First-principles data

HfO2 [P42/nmc], Te substituting for Hf, 1 in 16 by hybrid DFT (HSE06) => substitution energy 9.41 eV
As4Cd2Ge [Pnma], As-site Li (4-fold site), 1 out of 16 by DFT (r2SCAN) => substitution energy 0.60 eV
LiWF6 [Fm-3m], O substituting for F, 1 in 24 by SOGGA (remark: doubtful: it includes the strain energy of another functional's geometry) => substitution energy -0.41 eV
AgHf2NZr [P2/m], N-site P, 1 out of 6 by hybrid DFT (HSE06) => substitution energy 3.00 eV
CrH5Rb2 [P4/mmm], Cr-site Cd, 1 out of 4 by r2SCAN+rVV10 (remark: not the ground state) => substitution energy 1.83 eV
Gd3InO6 [R-3], In-site Tl (site 2 of 2), 1 out of 4 by hybrid DFT (HSE06) => substitution energy 2.65 eV
AgCuLa2 [Pmn21], Ag-site Pt, 1 out of 8 by hybrid DFT (HSE06) => substitution energy -2.26 eV
In7Zn [Fm-3m], Zn-site Ni, 1 out of 4 by DFT (r2SCAN) (remark: doubtful) => substitution energy 0.51 eV
cubic calcium metasilicate perovskite, Si-site Ru, 1 out of 7 by PET-OMat-S (machine-learned potential) => substitution energy 5.97 eV
Sr2Au4AlSn3 [P-4m2], La substituting for Sr, 1 in 6 by PET-OMat-S (machine-learned potential) => substitution energy -0.43 eV
CuLa3S7Si [P63], Si-site In, 1 out of 4 by SG4 => substitution energy 2.02 eV
Au2Nb3 [I4/mmm], Nb-site Pt (next to 2 Au and 12 Nb), 1 out of 15 by rev-vdW-DF2 (remark: doubtful: it includes the strain energy of another functional's geometry) => substitution energy -0.03 eV
RhTi3 [Cmcm], Ti-site Nb (site 1 of 2), 1 out of 24 by BEEF-vdW (remark: doubtful: it includes the strain energy of another functional's geometry) => substitution energy 0.07 eV
CoFe9Pt2 [P4/mmm], Fe-site Ru (site 1 of 4), 1 out of 18 by DFT (r2SCAN) (remark: doubtful: it relaxed to a cell whose proportions differ from the given one's by over 8%) => substitution energy 0.75 eV
AlGa5P4Sb2 [Pmm2], Sb-site Te, 1 out of 8 by hybrid DFT (HSE06) (remark: doubtful: it includes the strain energy of another functional's geometry) => substitution energy 0.54 eV
HgZn7SeTe7 [Pm], I substituting for Te (site 3 of 7), 1 in 14 by hybrid DFT (HSE06) (remark: doubtful: it includes the strain energy of another functional's geometry) => substitution energy 1.42 eV
Au3Ni13 [Amm2], Au-site Pt (next to 2 Au and 10 Ni), 1 out of 6 by DFT (r2SCAN) (remark: doubtful: it includes the strain energy of another functional's geometry) => substitution energy -0.80 eV
Al8Ni6Zn [R-3], Al-site Cd (11-fold site), 1 out of 16 by DFT (r2SCAN) => substitution energy 1.56 eV
Al3CoRhRu [P4mm], Al-site Ge (next to 4 Rh and 4 Ru), 1 out of 12 by PET-MAD-S 1.6 (machine-learned potential) => substitution energy 1.12 eV
Bi2Fe4O9 [Pbam], O-site S (site 3 of 4), 1 out of 18 by DFT-PBEsol (remark: not the ground state; doubtful: the cells may be in different spin or electronic states, so their differences needn't come from the stated change) => substitution energy 2.79 eV
CuIrNi6 [P4/mmm], Ni-site Fe (next to 4 Ir and 8 Ni), 1 out of 24 by BEEF-vdW (remark: doubtful: it includes the strain energy of another functional's geometry) => substitution energy -0.27 eV
CaPd2Sn [P63/mmc], Sn-site Pb, 1 out of 8 by r2SCAN+SOC => substitution energy 0.61 eV
Ag3KRb2Sb2 [R-3m], K-site Sr, 1 out of 4 by N12 (remark: doubtful) => substitution energy 0.64 eV
Cr4HfZr [F-43m], Hf-site Ti, 1 out of 4 by rMS-RPBEl => substitution energy 0.02 eV